At the LC-ωPBE-D3(BJ)/SMD//B3LYP-D4 level, the aqueous oxidation of the Si-Ge bond of SiH-Ge at a corner of a ten-atom cage cut from silicon and capped with H, as on a (111) face, with Si elsewhere (a cluster model of SiGe) by H2O2 (explicit solvation by 3 extra waters, 1 molar etchant, oxidation in more than one elementary step) (remark: this method missed its lab check; ωB97M-V's barriers for Ge and SiGe are far above those from measured etch rates) shows a Gibbs energy barrier at 25 °C (largest rise from the reactants or any minimum reached first) of 165.8 kJ/mol and a log10 of the Eyring rate per bond in s⁻¹ (25 °C, 1 mol/L of etchant) of -16.3.

According to HSE06-D3(BJ)//r2SCAN+rVV10, the reaction Cl* + H* → HCl(g) (recombinative desorption) at neighbouring atoms of two dimers in one row (Si-Cl and Si-H) on H-terminated Si0.5Ge0.5(001)-(2×1) apart from the reaction site (2.46 nm² supercell) (remark: r2SCAN+rVV10 missed its lab check on barriers; one random arrangement of the alloy) has an activation barrier of 2.99 eV, a reverse barrier (from the adsorbed products) of 0.10 eV and an overall barrier (largest rise from any state to a later one, desorption included) of 3.19 eV.

According to r2SCAN+rVV10, the band of the Si-H stretch of SiH bonded to three N (9 modes per cell) on β-Si3N4(0001) with 6.0 Si-H and 6.0 NH per nm² (1.5 nm² surface cell) (remark: not checked against measurements) has an infrared intensity (per cell, field normal to the surface) of 310 km/mol.

According to RPBE//r2SCAN+rVV10, the reaction Zr(Me2amd)3* + F* → ZrF(Me2amd)3(g) (Me2amd = N,N'-dimethylacetamidinate) at the added Zr atom (originally bonded to 6 F) on β-ZrF4(100) with one added ZrF4 unit (1.54 nm² supercell) (remark: not checked against measurements; a state may be metastable) has a desorption energy of the etch product of 0.05 eV.

According to harmonic transition-state theory on rev-vdW-DF2, the dissociation of adsorbed SiH2Br into adsorbed SiHBr and H on Mo(321) (remark: this method missed its lab check on barriers; the saddle has no imaginary mode on a rigid slab) has a log10 of the forward rate constant in s⁻¹ (200 °C) of 12.4, a log10 of the forward rate constant in s⁻¹ (300 °C) of 12.4, a log10 of the forward rate constant in s⁻¹ (400 °C) of 12.4 and a log10 of the backward rate constant in s⁻¹ (300 °C, per site at unit coverages) of 6.0.

According to optB88-vdW//rev-vdW-DF2, ethylcyclopentadiene dehydrogenation (EtCpH* → EtCp* + H*) on Rh(111) (EtCpH: 1-ethylcyclopentadiene) (remark: the same calculation in rev-vdW-DF2 missed its lab check) has an activation barrier from the adsorbed reactant of 0.40 eV and an energy of the transition state relative to the gas-phase reactant of -1.96 eV.

According to ωB97M-V/C-PCM//B3LYP-D4, the reaction Si(OH)3(NHBH2) + HF → BH2(NH2) + SiF(OH)3 in aqueous solution (in pure water, 1 M undissociated molecules, continuum solvation only) (remark: ωB97M-V favors borates' fluorination far too much, to judge by measurements) has a Gibbs energy of reaction at 25 °C of -93.2 kJ/mol.

According to ωB97M-V/SMD//B3LYP-D4, the SiO2 model cluster SiF3-OSi(OH)2F at the second transition state of its silicon–oxygen bond scission by H3PO4 in aqueous medium (3 further explicit waters, etchant at 1 mol/L, associative path; at this point: Si-O forms) has a Si-O Wiberg bond order (bond to the leaving group) of 0.61, an intrinsic atomic orbital charge on the central Si of 2.02 e, an intrinsic atomic orbital charge on the leaving O of -1.03 e and a Si-O Wiberg bond order (forming bond) of 0.06.

At the PBEsol + transition-state theory with r2SCAN vibrations level, orthorhombic Cu3Al in Pmmn (ideal stoichiometry, b axis longer than a axis) (remark: the same calculation in r2SCAN missed its lab check on diffusion in compounds; leaves out a mechanism that could be faster; a lower path may exist) shows a Arrhenius activation energy at 300 °C of the net-transport (not tracer) diffusivity of whole formula units (along a) of 2.21 eV, a log10 of the net-transport (not tracer) diffusivity of whole formula units in cm²/s at 100 °C (along a) of -30.9, a log10 of the net-transport (not tracer) diffusivity of whole formula units in cm²/s at 300 °C (along a) of -20.4 and a log10 of the net-transport (not tracer) diffusivity of whole formula units in cm²/s at 400 °C (along a) of -17.5.

At the RPBE on r2SCAN+rVV10 geometries level, single antimony atom on free-standing graphene with a divacancy whose 4 rim carbons each carry one H (remark: not checked against measurements) shows a barrier to pass through the sheet from where it lands of 2.76 eV.

At the PBE0-D3(BJ)//ωB97X-D3(BJ) level, the gas-phase dissociative electron attachment e⁻ + Nb(SiH3)Cl4 → NbCl4⁻ + SiH3 (remark: not checked against measurements) shows a thermochemical threshold energy at 0 K of -1.16 eV.

At the r2SCAN on r2SCAN+rVV10 geometries level, a C atom (bonded to N and 2 C) of intact adsorbed aniline on adsorbate-free Co(0001) (coverage = 1.19/nm2) shows a Bader charge of C (ground state) of 0.25 e, a Bader charge of C (with the core hole, counting its charge) of -0.85 e and an adsorbate's gain of Bader electrons with the core hole (which overstates the charge transfer) of 0.87.